O-site F dopant in low-density a-InGaZnO4 (5.24 g/cc), O site, original bond lengths 1.91 Å (Ga), 1.95 Å (Zn), 2.17 Å (In) by HSE06 (remark: a learned potential made the glass; not checked against measurements; one site in one model) → Fermi level, counted upwards from the conduction band minimum, at which the ion takes two electrons and parts into a neutral O vacancy and a distant ion (charge +1) 0.25 eV